Computed values

Crystal; Symmetry; Case; Theory; Remark; Result
lautite (CuAsS); Pnma; P substituting for S, 1 in 8; r2SCAN+SOC; -; density of states within about 0.4 eV of the Fermi energy 0.148 states/eV per atom
tetragonal ordered WGe0.4Si1.6; No. 107; Nb_W (site 5 of 5), with 20% niobium; TPSS; -; density of states within about 0.4 eV of the Fermi energy 0.201 states/eV per atom
tetragonal HfTi2CN2; No. 139; Hf_Ti⁰, supercell size: 30 atoms; DFT-r2SCAN; -; density of states within about 0.4 eV of the Fermi energy 0.333 states/eV per atom
tetragonal Si7C; No. 115; v_Si⁰ (site 3 of 4), supercell size: 32 atoms; DFT-PBEsol; -; density of states within about 0.4 eV of the Fermi energy 0.200 states/eV per atom
L12-ordered NiPt3; -; Pt_Ni⁰, supercell size: 32 atoms; DFT-r2SCAN; -; "density of states within about 0.4 eV of the Fermi energy 1.222 states/eV per atom; spin polarization near the Fermi level -7.60 %; maximum local spin moment 1.123 μB"
cubic Al4HfBa; No. 216; Ta_Hf, site fraction 1/4; WC; -; density of states within about 0.4 eV of the Fermi energy 0.593 states/eV per atom
cubic NbO; No. 221; v_Nb⁰, supercell size: 24 atoms; DFT-PBE; doubtful: the average over energy may be far from the value at the Fermi level itself, and can even change the other way; density of states within about 0.4 eV of the Fermi energy 0.362 states/eV per atom
tetragonal IrZr2; No. 140; v_Zr⁰, supercell size: 24 atoms; DFT-PBEsol; -; density of states within about 0.4 eV of the Fermi energy 1.124 states/eV per atom
tetragonal RuVSr3O7; No. 107; neutral interstitial vanadium, supercell size: 24 atoms; vdW-DF-C09; -; "density of states within about 0.4 eV of the Fermi energy 0.510 states/eV per atom; spin polarization near the Fermi level 61.88 %; net spin magnetisation per cell 4.247 μB; maximum local spin moment 1.879 μB"
orthorhombic ZrHfC; No. 31; -; r2SCAN+D3(BJ); -; density of states within about 0.4 eV of the Fermi energy 0.572 states/eV per atom
SiC; Cm; Al substituting for Si (site 5 of 5), 1 in 15; GFN1-xTB (tight binding); doubtful: this method may have relaxed the cell to another structure than the given one; density of states within about 0.4 eV of the Fermi energy 0.153 states/eV per atom
CuAu-type BiNa; -; Ge_Bi, with 12.5% germanium; DFT-PBE; -; density of states within about 0.4 eV of the Fermi energy 0.354 states/eV per atom
orthorhombic NiCoWMn; No. 69; -; PW91; -; density of states within about 0.4 eV of the Fermi energy 1.097 states/eV per atom
Pd2Si; Pnma; neutral Pd-on-Si antisite, 24-atom cell; DFT-PBE; -; density of states within about 0.4 eV of the Fermi energy 0.309 states/eV per atom
monoclinic ordered Si2.5Ge0.5C2; No. 8; -; DFT-PBE; -; density of states within about 0.4 eV of the Fermi energy 0.087 states/eV per atom
Co3NiSi4; R3; -; DFT (LDA); -; density of states within about 0.4 eV of the Fermi energy 0.346 states/eV per atom
orthorhombic ordered LaAl1.5In0.5; No. 25; -; DFT-PBE; -; density of states within about 0.4 eV of the Fermi energy 0.536 states/eV per atom
W3MoSi8; P2/m; As substituting for Si (site 1 of 4), 6.25% As; DFT-r2SCAN; -; density of states within about 0.4 eV of the Fermi energy 0.159 states/eV per atom
orthorhombic Ta3W2; No. 69; -; r2SCAN+D3(BJ)-ATM; -; density of states within about 0.4 eV of the Fermi energy 0.844 states/eV per atom
tetragonal ordered In0.2Al0.8; No. 139; -; DFT-PBE; doubtful: the k-mesh, or the interpolation on it, may be too coarse; density of states within about 0.4 eV of the Fermi energy 0.442 states/eV per atom
SnSi3C2Ge2; P3m1; neutral Ge-on-Sn antisite, 32-atom cell; DFT-PBEsol; doubtful; density of states within about 0.4 eV of the Fermi energy 0.121 states/eV per atom
orthorhombic VNbTi2N4; No. 47; H_N (next to 2 Nb and 4 Ti), with 12.5% hydrogen; DFT-PBE; -; density of states within about 0.4 eV of the Fermi energy 0.566 states/eV per atom
hexagonal MoTaS2Se2; No. 187; As_S, site fraction 1/8; vdW-DF-cx; -; density of states within about 0.4 eV of the Fermi energy 0.401 states/eV per atom
orthorhombic Al4ZnPd; No. 23; v_Pd⁰, (100)-oriented, in-plane biaxial strain of -1.2%, supercell size 24 atoms; DFT-PBE; -; density of states within about 0.4 eV of the Fermi energy 0.358 states/eV per atom